Relaxed structures from a DFT study of Al on Ge's site next to N on O's site in GeO2 (P42/mnm)

They can include metastable forms and reference structures, such as a clean host or a free molecule. Learned potentials proposed many of the starting structures, and made any amorphous part.

A periodic cell (AlGe47NO95, charge +4), relaxed in HSE06:
144
Lattice="0 8.8155 8.5845 8.8155 0 -8.5845 0 8.8155 -8.5845" pbc="T T T"
O 7.492 7.533 -14.348
O 7.948 5.275 -12.864
O 5.279 7.987 -12.885
O 7.995 9.626 -12.895
Ge 6.631 10.977 -12.896
Ge 6.613 6.64 -12.836
Ge 4.385 8.808 -11.45
O 7.473 11.855 -11.474
Ge 8.8 13.202 -11.473
Ge 8.812 4.424 -11.439
O 7.466 7.472 -11.426
Ge 8.814 8.824 -11.396
O 5.749 10.165 -11.446
O 7.93 5.243 -10.004
Ge 6.6 6.609 -10.006
O 5.24 7.971 -10.009
O 3.472 9.629 -9.976
O 7.955 9.677 -9.999
Ge 6.632 11.033 -10.03
O 5.301 12.397 -10.016
O 7.957 14.114 -10.028
O 7.467 2.999 -8.561
O 5.712 5.769 -8.586
O 2.954 7.505 -8.573
O 7.447 7.465 -8.586
Al 1.567 8.636 -8.588
Ge 4.522 8.88 -8.585
O 5.764 10.213 -8.585
O 3.105 11.913 -8.588
O 7.467 11.89 -8.585
Ge 8.794 13.218 -8.59
Ge 6.431 2.383 -7.159
O 5.19 3.63 -7.155
O 7.933 5.242 -7.163
Ge 6.6 6.609 -7.169
O 5.24 7.972 -7.161
O 3.476 9.635 -7.192
O 7.953 9.675 -7.157
O 5.302 12.407 -7.156
O 7.961 14.141 -7.159
O 3.525 5.268 -7.141
Ge 2.186 6.486 -7.078
O 0.877 7.974 -7.113
Ge 6.633 11.034 -7.14
Ge 2.224 11.127 -7.148
Ge 6.559 15.381 -7.067
O 5.812 1.317 -5.786
O 7.497 2.979 -5.788
O 7.464 7.463 -5.75
O 1.293 10.169 -5.769
O 3.041 3.061 -5.719
Ge 4.377 4.418 -5.684
O 1.326 5.739 -5.666
O 5.727 5.768 -5.742
O 3.053 7.43 -5.704
Ge 4.388 8.811 -5.721
Ge 8.809 8.817 -5.747
O 5.744 10.173 -5.728
O 3.067 11.86 -5.714
O 7.47 11.867 -5.701
Ge 4.423 13.204 -5.726
Ge 8.795 13.212 -5.704
O 5.764 14.586 -5.671
Ge 0.161 8.688 -5.607
O 5.271 3.527 -4.315
O 3.549 5.236 -4.268
O 7.939 5.236 -4.324
Ge 6.611 6.618 -4.349
O 5.269 7.981 -4.294
O 7.971 9.626 -4.261
O 3.53 9.663 -4.299
Ge 2.185 11.016 -4.282
Ge 6.621 10.987 -4.278
O 0.841 12.349 -4.319
O 5.278 12.361 -4.286
O 3.558 14.059 -4.319
Ge 2.238 15.405 -4.338
Ge 2.247 6.579 -4.243
O 0.907 7.918 -4.203
O 3.061 3.042 -2.872
Ge 4.42 4.371 -2.862
O 5.742 5.741 -2.934
O 7.49 7.439 -2.889
Ge 4.403 8.816 -2.862
O 1.341 10.17 -2.855
O 3.054 11.878 -2.863
Ge 4.397 13.23 -2.901
O 1.336 14.536 -2.928
O 5.737 14.59 -2.853
O 3.078 16.233 -2.89
O 1.364 5.745 -2.836
O 3.089 7.45 -2.838
O 5.768 10.17 -2.821
O 7.483 11.828 -2.816
Ge 6.551 6.542 -1.552
Ge 2.188 15.299 -1.518
O 0.945 16.743 -1.49
Ge 2.21 2.308 -1.44
O 0.852 3.584 -1.422
O 3.597 5.271 -1.431
Ge 2.21 6.61 -1.423
O 0.858 7.965 -1.413
O 5.302 7.97 -1.43
O 3.558 9.67 -1.431
Ge 2.193 11.03 -1.429
Ge 6.483 11.166 -1.423
O 0.841 12.389 -1.441
O 5.216 12.433 -1.422
O 3.533 14.082 -1.449
O 7.809 9.459 -1.25
O 7.514 7.709 -0.118
N 7.664 8.94 -0.117
O 1.33 1.502 0.006
Ge 0.007 4.442 0.002
Ge 4.426 4.424 -0.002
O 1.36 5.762 0
O 5.847 5.836 -0.009
O 3.069 7.456 -0.001
Ge 0.005 8.816 0.009
Ge 4.363 8.801 -0.003
O 1.349 10.182 0.003
O 5.706 10.219 0.017
O 3.046 11.895 0.002
Ge 4.338 13.275 -0.006
O 1.333 14.573 -0.001
O 0.867 3.589 1.422
O 3.599 5.278 1.428
Ge 2.207 6.614 1.423
O 0.857 7.965 1.425
O 5.306 7.967 1.407
O 3.557 9.668 1.434
Ge 2.187 11.029 1.433
O 0.834 12.396 1.438
Ge 0.007 4.419 2.849
O 1.364 5.75 2.838
O 3.087 7.454 2.837
Ge 4.401 8.808 2.853
O 1.332 10.17 2.86
O 0.893 7.933 4.237
O 3.541 9.667 4.291
Ge 2.171 11.006 4.288
O 0.834 12.362 4.314
Ge 0.095 8.695 5.657
O 1.292 10.167 5.77

A periodic cell (AlGe47NO95, charge +4), relaxed in DD-r2SCAN (24.9% exact exchange):
144
Lattice="0 8.7384 8.5328 8.7384 0 -8.5328 0 8.7384 -8.5328" pbc="T T T"
O 7.428 7.47 -14.261
O 7.876 5.231 -12.785
Ge 6.555 6.581 -12.757
O 5.236 7.915 -12.806
O 7.921 9.545 -12.813
Ge 6.574 10.881 -12.814
Ge 8.735 4.385 -11.367
O 7.404 7.409 -11.355
Ge 4.348 8.732 -11.379
O 5.696 10.073 -11.374
O 7.411 11.754 -11.4
Ge 8.724 13.087 -11.402
Ge 6.573 10.936 -9.966
O 5.257 12.287 -9.954
O 7.887 13.994 -9.964
O 7.858 5.198 -9.941
Ge 6.543 6.552 -9.943
O 5.198 7.898 -9.947
O 3.441 9.549 -9.914
O 7.883 9.594 -9.936
O 7.409 2.971 -8.507
O 5.662 5.717 -8.532
O 2.937 7.441 -8.52
O 7.387 7.402 -8.532
Al 1.55 8.559 -8.535
Ge 4.479 8.795 -8.531
O 5.71 10.119 -8.531
O 3.081 11.812 -8.534
O 7.405 11.789 -8.531
Ge 4.391 13.128 -8.532
Ge 8.72 13.102 -8.536
O 5.791 14.519 -8.54
Ge 6.381 2.358 -7.113
O 5.149 3.595 -7.11
O 3.494 5.223 -7.097
O 7.86 5.197 -7.118
Ge 6.543 6.552 -7.123
O 0.872 7.898 -7.067
O 5.197 7.898 -7.115
O 3.445 9.554 -7.146
O 7.882 9.592 -7.112
Ge 6.574 10.937 -7.096
Ge 2.206 11.03 -7.104
O 5.258 12.296 -7.11
O 7.891 14.021 -7.115
Ge 2.167 6.43 -7.032
Ge 6.501 15.245 -7.023
O 7.436 2.955 -5.751
O 5.763 1.301 -5.749
O 3.018 3.037 -5.682
O 5.675 5.715 -5.705
O 3.029 7.369 -5.668
O 7.402 7.4 -5.713
Ge 4.351 8.734 -5.685
Ge 8.733 8.74 -5.71
O 1.278 10.078 -5.734
O 5.69 10.081 -5.692
O 3.043 11.759 -5.677
O 7.408 11.766 -5.666
Ge 4.384 13.089 -5.688
Ge 8.719 13.096 -5.667
Ge 4.34 4.379 -5.649
O 1.313 5.686 -5.63
Ge 0.156 8.614 -5.571
O 5.711 14.455 -5.635
O 5.23 3.492 -4.289
O 7.868 5.192 -4.296
Ge 6.553 6.56 -4.32
O 5.226 7.908 -4.266
O 3.496 9.581 -4.271
Ge 2.167 10.92 -4.254
Ge 6.564 10.892 -4.252
O 0.837 12.239 -4.291
O 5.236 12.249 -4.258
O 3.526 13.938 -4.29
Ge 2.219 15.272 -4.31
O 0.831 3.513 -4.243
O 3.517 5.192 -4.241
Ge 2.228 6.522 -4.215
O 0.9 7.848 -4.177
O 7.897 9.546 -4.235
O 3.038 3.018 -2.853
O 5.69 5.688 -2.913
O 7.427 7.377 -2.869
Ge 4.361 13.113 -2.88
O 1.323 14.407 -2.908
O 3.054 16.095 -2.87
Ge 4.382 4.332 -2.844
O 1.349 5.693 -2.817
O 3.065 7.388 -2.819
Ge 0 8.746 -2.792
Ge 4.365 8.74 -2.843
O 1.328 10.078 -2.836
O 5.716 10.078 -2.803
O 7.422 11.726 -2.797
O 3.031 11.776 -2.844
O 5.685 14.459 -2.834
Ge 6.494 6.484 -1.54
Ge 2.17 15.165 -1.507
O 0.935 16.592 -1.48
Ge 2.192 2.288 -1.429
O 0.848 3.553 -1.412
O 3.563 5.227 -1.421
Ge 2.192 6.552 -1.411
O 0.855 7.893 -1.402
O 5.261 7.899 -1.418
O 3.525 9.589 -1.421
Ge 2.175 10.932 -1.418
Ge 6.434 11.061 -1.413
O 0.838 12.278 -1.43
O 5.177 12.319 -1.411
O 3.503 13.959 -1.438
O 7.737 9.382 -1.244
O 7.45 7.64 -0.113
N 7.601 8.865 -0.111
O 1.314 1.489 0.008
Ge 0.008 4.402 0.004
O 1.345 5.71 0.002
O 3.046 7.393 0.001
Ge 0.005 8.738 0.011
Ge 4.325 8.726 -0.001
O 1.335 10.089 0.005
O 5.657 10.125 0.02
O 3.023 11.792 0.004
Ge 4.303 13.157 -0.004
O 1.323 14.444 0.001
O 0.864 3.558 1.417
O 3.564 5.234 1.422
Ge 2.188 6.555 1.416
O 0.854 7.893 1.419
O 5.263 7.895 1.399
O 3.524 9.587 1.428
Ge 2.168 10.932 1.426
O 0.831 12.285 1.432
Ge 0.007 4.38 2.834
O 1.349 5.699 2.824
O 3.063 7.392 2.823
Ge 4.364 8.732 2.838
O 1.318 10.079 2.845
O 0.888 7.863 4.215
O 3.509 9.585 4.267
Ge 2.154 10.91 4.264
Ge 0.091 8.621 5.626
O 1.278 10.075 5.738

A periodic cell (AlGe47NO95, charge +4), relaxed in r2SCAN:
144
Lattice="0 8.8232 8.6103 8.8232 0 -8.6103 0 8.8232 -8.6103" pbc="T T T"
O 7.495 7.542 -14.387
O 7.955 5.281 -12.901
Ge 6.619 6.645 -12.872
O 5.284 7.992 -12.921
O 8 9.638 -12.927
Ge 6.638 10.987 -12.93
Ge 8.822 4.428 -11.471
O 7.474 7.479 -11.457
Ge 4.391 8.818 -11.482
O 5.755 10.172 -11.478
O 7.482 11.868 -11.503
Ge 8.809 13.214 -11.505
Ge 6.638 11.042 -10.057
O 7.967 14.13 -10.055
O 7.938 5.247 -10.032
Ge 6.606 6.615 -10.033
O 5.244 7.974 -10.036
O 3.481 9.645 -10.008
O 7.962 9.686 -10.026
O 5.307 12.407 -10.044
O 7.48 3.002 -8.584
O 5.72 5.77 -8.609
O 2.951 7.523 -8.596
O 7.457 7.472 -8.609
Al 1.538 8.635 -8.611
Ge 4.521 8.885 -8.608
O 5.769 10.218 -8.608
O 3.109 11.925 -8.612
O 7.475 11.902 -8.608
Ge 8.804 13.229 -8.614
Ge 4.432 13.253 -8.61
O 5.85 14.661 -8.618
Ge 6.446 2.38 -7.175
O 5.198 3.626 -7.175
O 7.941 5.247 -7.182
O 3.533 5.274 -7.162
Ge 6.607 6.615 -7.188
O 5.245 7.974 -7.181
O 3.485 9.65 -7.207
O 7.961 9.684 -7.177
Ge 6.639 11.043 -7.161
Ge 2.23 11.134 -7.168
O 5.308 12.416 -7.175
O 7.971 14.157 -7.18
Ge 2.191 6.491 -7.095
O 0.867 7.973 -7.131
Ge 6.565 15.395 -7.088
O 5.821 1.313 -5.8
O 7.51 2.982 -5.801
O 5.733 5.77 -5.757
O 7.472 7.47 -5.765
Ge 8.818 8.824 -5.762
O 1.294 10.177 -5.785
O 3.046 3.066 -5.734
Ge 4.383 4.421 -5.7
O 1.329 5.741 -5.681
O 3.057 7.44 -5.719
Ge 4.394 8.82 -5.737
O 5.75 10.18 -5.744
O 3.071 11.873 -5.728
O 7.479 11.88 -5.719
Ge 4.427 13.217 -5.741
Ge 8.804 13.224 -5.719
O 5.769 14.596 -5.686
Ge 0.155 8.699 -5.623
Ge 6.617 6.622 -4.36
O 5.279 3.527 -4.327
O 3.554 5.242 -4.28
O 7.946 5.241 -4.335
Ge 2.249 6.587 -4.254
O 5.275 7.986 -4.306
O 7.976 9.638 -4.276
O 3.533 9.674 -4.309
Ge 2.188 11.026 -4.292
Ge 6.629 10.998 -4.292
O 0.844 12.358 -4.329
O 5.285 12.37 -4.297
O 3.563 14.073 -4.329
Ge 2.24 15.421 -4.348
O 0.906 7.925 -4.217
O 3.065 3.047 -2.879
Ge 4.425 4.375 -2.869
O 5.747 5.744 -2.939
O 7.495 7.446 -2.898
Ge 4.407 8.824 -2.869
O 1.344 10.177 -2.86
O 3.059 11.89 -2.869
Ge 4.404 13.24 -2.906
O 1.339 14.546 -2.935
O 5.742 14.599 -2.859
O 3.082 16.25 -2.896
O 1.366 5.749 -2.843
O 3.092 7.459 -2.845
Ge 0 8.83 -2.817
O 5.773 10.178 -2.83
O 7.495 11.841 -2.826
Ge 6.559 6.549 -1.553
Ge 2.192 15.313 -1.521
O 0.935 16.75 -1.492
Ge 2.215 2.308 -1.442
O 0.855 3.585 -1.424
O 3.6 5.278 -1.434
Ge 2.213 6.615 -1.425
O 0.861 7.97 -1.415
O 5.307 7.975 -1.432
O 3.563 9.682 -1.432
Ge 2.197 11.039 -1.43
Ge 6.502 11.17 -1.429
O 0.845 12.399 -1.443
O 5.226 12.436 -1.423
O 3.541 14.096 -1.449
O 7.814 9.483 -1.272
O 7.513 7.72 -0.117
N 7.666 8.966 -0.113
O 1.33 1.499 0.008
Ge 0.01 4.445 0.005
O 1.361 5.766 0.002
O 3.072 7.463 0.001
Ge 0.006 8.823 0.011
Ge 4.365 8.805 0
O 1.351 10.189 0.006
O 5.72 10.215 0.021
O 3.052 11.906 0.004
Ge 4.347 13.283 -0.004
O 1.338 14.583 0.001
O 0.872 3.592 1.429
O 3.601 5.285 1.435
Ge 2.209 6.618 1.43
O 0.86 7.971 1.432
O 5.308 7.97 1.413
O 3.561 9.678 1.44
Ge 2.19 11.039 1.439
O 0.837 12.406 1.445
O 3.09 7.463 2.849
Ge 0.01 4.422 2.859
O 1.365 5.755 2.851
Ge 4.405 8.816 2.865
O 1.333 10.178 2.87
O 0.893 7.941 4.254
O 3.545 9.678 4.306
Ge 2.174 11.016 4.303
O 0.837 12.372 4.328
Ge 0.089 8.705 5.679
O 1.293 10.175 5.791
